Calculated properties

| compound | method | result |
|---|---|---|
| ZnTe(110) (F4̄3m)/SrV₂O₆(001) (Pnma) | r²SCAN+rVV10 | ideal work of separation 0.248 J/m2; shortest nearest-neighbour distance across the interface 2.00 Å; interface dipole Δ 0.460 eV |
| RuAl(110) (Pm3̄m)/V₂AlC(0001) (P6₃/mmc), fit 2 | r²SCAN+rVV10 | ideal work of separation 5.39 J/m2; shortest nearest-neighbour distance across the interface 2.28 Å; V_CPD -0.0459 eV |
| CsICl₂(101̄1) (R3̄m) on top of ThNiSn(110) (F4̄3m) | r²SCAN+rVV10 with HSE06 band edges | VBO (CsICl₂ − ThNiSn) -1.81 eV; CBO (CsICl₂ − ThNiSn) 1.16 eV |
| InVO₄(010) (Cmcm) on top of CdSnP₂(101) (I4̄2d) | r²SCAN+rVV10 with HSE06 band edges | VBO (InVO₄ − CdSnP₂) -2.82 eV; CBO (InVO₄ − CdSnP₂) 0.631 eV |